Computed values

With r²SCAN+rVV10, we obtain for a Si atom (in H6NSi2; bonded to 3 H and N; one of 2 alike) of the adsorbed product of the step SiH3(NSi2H6) → SiH3* + NSi2H6* on bare TiN (100) substrate (coverage 0.86 × 10¹⁴ cm⁻²) (remark: the program warned about the relaxation's electronic state; the product may have lower forms) a distance from Si to its nearest bonded H neighbour of 1.49 Å, a longest Si–H bond length of 1.52 Å, a d_Si-N of 1.71 Å and a height along the surface normal, measured from the adsorbate-free slab's topmost heavy atom of 2.7 Å.
Calculations on a Si atom (in SiH3; bonded to 3 H, and to Cl of the surface) of reacted Si2H6 (split into ClH3Si (with Cl from the slab, with no bond to the surface) and SiH3 (on Ge)) on Si0.5Ge0.5(100)-(2×1), with one Cl on each dimer atom (coverage 0.82 per nm²) with r²SCAN+rVV10 (remark: one random arrangement of the alloy; other products may be lower) yield a distance from Si to its nearest bonded H neighbour of 1.47 Å, a longest Si–H bond length of 1.48 Å, an adsorbate–substrate bond distance d(Si–Cl) of 2.06 Å and a height along the surface normal, measured from the adsorbate-free slab's topmost heavy atom of 2.3 Å.
Calculations on a Si atom (in a molecule with no bond to the surface; bonded to 3 H and N; one of 3 alike) of intact adsorbed trisilylamine on amorphous Al₂O₃ surface at a coverage of 7.2 OH per nm² (coverage 0.90 × 10¹⁴ cm⁻²) with r²SCAN+rVV10 (remark: one small patch, and a learned potential made the glass; the surface is metastable, as it has a lower form) yield a distance from Si to its nearest bonded H neighbour of 1.48 Å, a longest Si–H bond length of 1.49 Å, a d_Si-N of 1.73 Å and a height along the surface normal, measured from the adsorbate-free slab's topmost heavy atom of 0.3 Å.